Calculated properties

Q: What does rVV10 give for Ge2NiCl6 (P-3) (remark: doubtful)?
A: The density is 3.177 g/cm³ and the mean distance to the nearest neighbour is 2.460 Å.

Q: What does DFT (PBEsol) give for Al5P2As3 (Imm2)?
A: The static dielectric constant is 11.1.

Task: estimate the r2SCAN meta-GGA result for GeHfS (P4/nmm).
Answer: phonon-limited resistivity at 300 K 19.7 μΩ cm

Q: What does DFT-LDA give for LuHfZr2N (P4/mmm)?
A: The density of states within about 0.2 eV of the Fermi level is 0.953 states/eV per atom.

Q: What does r²SCAN+D3(BJ)-ATM give for AlGa2InSb4 (Amm2)?
A: The calculated smallest direct gap is 0.476 eV.

Q: What does rev-vdW-DF2 give for Ba3SeTe2 (Immm) (remark: without LO-TO splitting)?
A: The highest zone-center phonon is 114 cm⁻¹.

Task: estimate the DFT (PBEsol) result for AuK5O2Te (P4/mmm).
Answer: formation energy -1.08 eV per atom

Task: estimate the DD-RSH-CAM result for CLa2N2O2 (P-3m1).
Answer: calculated band gap 5.99 eV

Q: What does PET-OMAD-S (machine-learned potential) give for MgGeSb2 (I-42d) (remark: without LO-TO splitting)?
A: The highest zone-center phonon is 253 cm⁻¹.

Task: estimate the SevenNet-0 (machine-learned potential) result for Ti3NbC4 (R-3m).
Answer: volume 10.5 Å³ per atom

Q: What does PET-OMAD-S (machine-learned potential) give for InAl3P2As2 (Cm)?
A: The formation energy is -0.41 eV per atom.

Task: estimate the PBEsol+D3 result for HgSe2Te2Zn3 (R3m) (uniaxial strain ∥ [1-100]: -1%).
Answer: energy relative to the unstrained cell 0.323 meV/atom and uniaxial stress, positive in tension -0.406 GPa